Fe2Ir intermetallic (No. 12) | PET-OMat-S (machine-learned potential) | lowest optical phonon at the zone centre (negative if imaginary) 76.04 cm⁻¹
cobalt tin antimonide (Co3Sn2Sb) (No. 123) | DFT (PBEsol) | reflectance at 589 nm 46.88 % | extinction coefficient at 589 nm 2.578 | refractive index at 193 nm 1.376 | extinction coefficient at 193 nm 3.005
1T-HfS2, -2% uniaxial deformation along [0001] | rev-vdW-DF2 | electron effective mass 0.57 m_e
MgLa2Co2 intermetallic (No. 65) | SevenNet-l3i5 (machine-learned potential) | volume 23.6 Å³/atom
Mn5Pd intermetallic (No. 38) | SevenNet-0 (machine-learned potential) (remark: without LO-TO splitting) | highest zone-center phonon 304 cm-1
Sr2SeTe (P4/nmm) | r2SCAN meta-GGA | hole mass (harmonic mean over directions) 0.692 m_e
C8H2F4O4 (No. 12), at 4.5 GPa | DD-RSH-CAM | theoretical smallest direct gap 7.349 eV
C10H8As3O6V (No. 5) | DFT-LDA (remark: doubtful: it includes the strain energy of another functional's geometry) | formation energy -0.25 eV/atom
CS14 (No. 166) | RS-DDH | theoretical smallest direct gap 4.659 eV
Tl2SnSe3 (P-1) | DFT (PBEsol) | electron effective mass 0.25 m_e
Hg2SnSTeSe (Cmcm) | r2SCAN meta-GGA | volume 25.7 Å³/atom
C4H5N3Se (No. 2), at 1.5 GPa | PET-OMat-S+D3(BJ) (machine-learned potential) | volume 9.8 Å³/atom
CaGa4O7 (C2/c), +0.8% uniaxial strain along [100] | MACE-MPA-0 (machine-learned potential) | energy relative to the unstrained cell 0.247 meV/atom | uniaxial stress, positive in tension 0.697 GPa
UCo4Sn intermetallic (No. 216) | DFT (PBEsol) | formation energy -0.12 eV/atom
ordered V2In0.5Al0.5C (No. 187), at 3 GPa | r2SCAN meta-GGA | density of states within about 0.2 eV of the Fermi level 0.600 states/eV per atom
chromium cadmium oxide (CrCdO2) (No. 166) | PET-OMat-S (machine-learned potential) | bulk modulus 121 GPa
ordered In0.75Ga0.25As0.75P0.25 (No. 8) | DFT-LDA | volume 25.2 Å³/atom
cobalt palladium selenide (CoPdSe3) (No. 161) | DFT (PBEsol) | volume 17.9 Å³/atom
RbCrTe2 (C2/c) | TASK | magnetic moment 0.00 μB/atom
IrCo2PdGa4 intermetallic (No. 5) | SevenNet-0 (machine-learned potential) (remark: doubtful: the cells may differ in a second way, such as a distortion that only some of them made, so their differences needn't come from the stated change) | energy relative to the R-3m order -0.221 meV/atom
CoNi4Au3 intermetallic (No. 65) | PET-OMat-S (machine-learned potential) | shear modulus (Hill average) 56.20 GPa | Young's modulus (Hill average) 151.9 GPa | Poisson's ratio (Hill average) 0.351 | longitudinal speed of sound in a polycrystal 4.243 km/s | transverse speed of sound in a polycrystal 2.032 km/s | elastic Debye temperature 285.8 K
Sb2Ga2NAs3 (P3m1) | HSE06 hybrid DFT (remark: doubtful: it includes the strain energy of another functional's geometry) | formation energy 0.20 eV/atom
cesium manganese bromide (CsMnBr3) (No. 221), constrained to the CsMnCl3 lattice | GAM | theoretical band gap 2.81 eV
ScNiNS (No. 123) | revTPSS | density of states within about 0.2 eV of the Fermi level 0.396 states/eV per atom | mean Fermi velocity 5.509 10⁵ m/s
niobium oxide (Nb2O5) (No. 12), shear strain of +3.38% between the [100] and [010] directions | DD-r²SCANH | theoretical band gap 5.09 eV [measured: unstrained Nb2O5 (amorphous): band gap 3.4 eV]
C16H4F10N4 (No. 2) | HSE06+D3(BJ) | electron effective mass 3.13 m_e
strontium iron niobium oxide (Sr2FeNbO6) (No. 12), +2.4% uniaxial deformation along [010] | DFT (PBEsol) (remark: not the ground state) | density of states within about 0.2 eV of the Fermi level 0.161 states/eV per atom | spin polarisation near the Fermi level 2.98 % | largest spin moment on one atom 3.813 μB | energy relative to the unstrained cell 4.394 meV/atom | uniaxial stress, positive in tension 4.836 GPa
cadmium beryllium sulfide (Cd3BeS4) (No. 166) | DFT (PBEsol) (remark: doubtful: the gap is so narrow that the bands may be inverted) | hole mass (harmonic mean over directions) 0.478 m_e
Na2ScPSe2S2 (P2/m) | DFT (PBEsol) | hole mass (harmonic mean over directions) 0.321 m_e
hafnium titanium vanadium oxide (Hf2TiVO8) (No. 25) | SevenNet-l3i5 (machine-learned potential) | volume 12.9 Å³/atom
cadmium bismuth oxide (Cd4Bi2O) (No. 139) | DFT (PBEsol) | volume 23.2 Å³/atom
Na4HgP2 (R-3m), +1.5% uniaxial strain along [0001], other dimensions held | DFT (PBEsol) | hole mass (harmonic mean over directions) 0.730 m_e | energy relative to the unstrained cell 0.923 meV/atom | uniaxial stress, positive in tension 0.951 GPa